Simulation summary

| Compound | Symmetry | Case | Method | Remark | Result |
|---|---|---|---|---|---|
| non-crystalline In–Ga–Zn oxide with [In]:[Ga]:[Zn] = 1:1:2 | - | O atom (bonded to 2 In and 1 Ga; 3.30 Å from the defect) at an O vacancy holding one H (charge +1; as H on metal; the missing O was bonded to 1 In and 3 Zn; nearest metals Zn at 1.8 Å, In at 2.1 Å, Zn at 2.3 Å, Zn at 2.5 Å and Zn at 3.6 Å) | r²SCAN | such values missed their lab check; a learned potential made the glass | nuclear quadrupole coupling constant C_Q of ¹⁷O 6.05 MHz; electric field gradient asymmetry parameter 0.40 |
| aqueous Si-O scission with HF as the etching species (Si(OSiH3)F2-OSiH3 cluster for SiO2) | - | 2 additional explicit water molecules, 1 M etchant, associative mechanism | LC-ωPBE-D3(BJ)/SMD//B3LYP-D4 | this method missed its lab check; rough, as its top isn't a saddle | Gibbs free energy barrier at 25 °C (largest rise from the reactants or any preceding minimum) 47.3 kJ/mol; log10(k_Eyring/s⁻¹) per bond at 25 °C with 1 mol/L etchant 4.5 |
| AlMo3 | Pm-3n | V_Mo–Cl complex, Cl coordination: 3 Al + 6 Mo | r²SCAN | - | d_min(Cl-Al) 2.44 angstrom; d_min(Cl-Mo) 2.46 angstrom; Cl–vacancy distance (vacancy on the nearest ideal Mo site) 0.73 angstrom |
| gaseous LaCl2(OH2) | - | name: aquadichlorolanthanum | ωB97M-V//ωB97X-D3(BJ) | not checked against measurements | adiabatic electron affinity (EA_a) 0.99 eV |
| indium gallium zinc oxide | P2/m | aluminum–oxygen complex (Al_Ga–O_i), Ga and Zn ordered in rows, charge +1, spin 1/2, about Cs symmetry, nucleus: O with 1 O at 1.31 Å, 1 Al at 1.95 Å and 1 In at 2.36 Å, part of the defect and with the most spin | DD-PBE0 on HSE06 geometries | the sign means little, as η is near 1 | ¹⁷O quadrupole coupling constant -13.1 MHz |
| the reaction CHC* → C2* + H* on Al/Rh-terminated RhAl(110) | - | - | r2SCAN+rVV10//rev-vdW-DF2 | the same calculation in rev-vdW-DF2 missed its lab check | forward activation barrier from the adsorbed reactant 1.19 eV |
| Br on S's site in free-standing monolayer 2H-WS2 | - | - | dielectric-dependent range-separated hybrid r2SCAN | such values missed their lab check | (0/+1) charge transition level above the VBM 1.75 eV; (0/+1) charge transition level below the CBM 1.17 eV; CTL (+1/0) w.r.t. vacuum -4.68 eV; (-1/0) charge transition level above the VBM 2.67 eV; (-1/0) charge transition level below the CBM 0.26 eV; CTL (0/-1) w.r.t. vacuum -3.77 eV |
| Ni(tmeda)Cl2 adsorbed on Ni/Si-terminated NiSi(010) (axes b < a < c) | - | tmeda: tetramethylethylenediamine | RPBE//rev-vdW-DF2 | the same calculation in rev-vdW-DF2 missed its lab check; may be bound too weakly, as this method favours another spin; some starts fell apart, so it may be short-lived | ΔE_ads (negative for stable adsorption) -1.10 eV; E_form (ref. Ni(s), CH4(g), NH3(g), HCl(g), H2(g)) 5.73 eV |
| GaP | P63mc | inclusion of four cubically stacked layers on (0001), both faces together | LDA on r2SCAN geometries | - | electron potential-energy step across the fault, towards the cation face 0.030 eV |
| V_O near the interface of orthorhombic Hf0.5Zr0.5O2 with its (100) face on amorphous SiO2 | - | site bonded to 2 Hf and 2 Zr, 3.0 Å on the orthorhombic Hf0.5Zr0.5O2 side of interface 1 | HSE | one site in one model | net spin magnetic moment in charge state +1 1 Bohr magnetons; smallest Hf-Hf interatomic distance across the vacant site (charge state +1) 3.56 angstrom; largest atomic Hirshfeld spin population, on Hf, charge state +1 0.26 Bohr magnetons |
| pristine Ru(0001) | - | Cl atom (in Cl2Ti; bonded to Ti, and to Ru of the surface; one of 2 alike) of the adsorbed product of the step TiCl3* → TiCl2* + Cl* (earlier: TiCl4 dissociates at its bond to Cl), coverage 0.99 × 10¹⁴ cm⁻² | r2SCAN ΔSCF on r2SCAN+rVV10 geometries | not checked against measurements; the product may have lower forms | Cl 2p3/2 core-electron binding energy shift (ΔCEBE) relative to Cl bound to Ti in an isolated TiCl4 molecule once the adsorbate-free substrate's work function is added -2.32 eV; initial-state contribution to the chlorine 2p3/2 chemical shift from chlorine bonded to titanium in TiCl4 vapour, corrected by adding the adsorbate-free substrate's work function 0.05 eV; screening term in ΔEB(Cl 2p3/2) relative to Ti-bound Cl in TiCl4(g), with the adsorbate-free work function φ added to the Fermi-referenced EB -2.37 eV |
| the gas-phase dissociative electron attachment e⁻ + Ni(CO)3(SMe2) → Ni(CO)3⁻ + Me2S | - | - | B2GP-PLYP-D3(BJ)//ωB97X-D3(BJ) | not checked against measurements; spin-contaminated | thermodynamic energy threshold E_thr at 0 K 0.44 eV |